PBE0-D3(BJ) on r²SCAN+rVV10 geometries gives one He atom in amorphous SiO2 of low density (at one cell's bottleneck, centred 3.31 Å from the nearest atom of the undisturbed glass, closest contact He to O 3.30 Å) (remark: not checked against measurements; the glass is a bond-switching model; the top is approximate, as no saddle converged) a permeation barrier (highest point on the lowest-barrier path through the glass, relative to the free gas) of -0.03 eV and a migration energy Em (deepest site to the peak of the lowest-barrier path across the glass) of 0.02 eV. HSE06 predicts that a Ge dangling bond (backed by two Si and one Ge) with added F near the interface of SiO2 on relaxed Si0.25Ge0.75(001) (located in Si₀.₂₅Ge₀.₇₅, interface 1 at a distance of 1.4 Å) (remark: one site in one model; shallow levels aren't counted; a lower structure may be missing) has a charge state with the lowest formation energy at every Fermi level in the Si₀.₂₅Ge₀.₇₅ gap of 0.00 e. binary-encounter-Bethe (BEB) theory on Hartree-Fock orbitals with an ωB97M-V threshold predicts that gaseous InCl2(OCH2CF3) (name: dichloro(2,2,2-trifluoroethoxo)indium) (remark: not checked against measurements) has a total cross section for ionization by electron impact at 12 eV of 0.241 Å², a total cross section for ionization by electron impact at 15 eV of 1.50 Å², a total cross section for ionization by electron impact at 20 eV of 4.39 Å², a total cross section for ionization by electron impact at 30 eV of 9.33 Å², a total cross section for ionization by electron impact at 50 eV of 14.5 Å² and a total cross section for ionization by electron impact at 70 eV of 16.3 Å². DD-PBE0 on r²SCAN geometries gives an interstitial Cu atom in a-SiO₂ with an OH:Si ratio of 1:6 (midgap Fermi level) (remark: not checked against measurements; the glass is a bond-switching model) an equilibrium charge state of 1 e. rev-vdW-DF2//r²SCAN+rVV10 gives the reaction AsH2C(CH3)3(g) → AsHC(CH3)3* + H* (dissociative adsorption) at two bonded surface atoms (bare Ge and bare Ge) on otherwise H-terminated Ge(110) (cell cross-section 1.36 nm² parallel to the surface) (remark: not checked against measurements) a precursor-state adsorption energy before reaction (negative = bound) of -0.85 eV and a reaction energy relative to the separated reactants of -1.24 eV. PBE0-D3(BJ)/SMD//B3LYP-D4 predicts that the aqueous cleavage of the Si-C bond of SiF3-CH3 (a cluster model of a low-k organosilicate) by acid hydrolysis with H3O⁺ (3 further explicit waters, etchant at 1 mol/L, associative path) (remark: this method missed its lab check; probably too high, as the hydronium must stay beside the bond) has a Gibbs energy of activation at 25 °C taken as the largest increase from the reactants or any preceding minimum of 178.3 kJ mol⁻¹ and a per-bond log10 TST rate (rate in s⁻¹) for 1 M etchant at T = 25 °C of -18.4. r²SCAN with HSE06 band edges gives chromium replacing gallium in Al₇GaN₈ (Cm) (ordered structure, atoms exchanged with the bulk elements) (remark: not checked against measurements) a defect formation energy with EF halfway between the VBM and CBM of 1.11 eV and a defect charge state q (EF at midgap) of 1 e. r2SCAN gives a Zn atom (bonded to 5 O; 3.36 Å from the defect) at an O vacancy (charge +2; the missing O was bonded to 3 In and 2 Zn; nearest metals Zn at 2.2 Å, In at 2.4 Å, In at 2.4 Å, Zn at 2.4 Å and In at 2.6 Å) in amorphous indium zinc oxide with an atomic In:Zn ratio of 1:2 (remark: such values missed their lab check; a learned potential made the glass) a ⁶⁷Zn quadrupolar coupling constant C_Q of 17.1 MHz and a quadrupolar asymmetry of 0.23.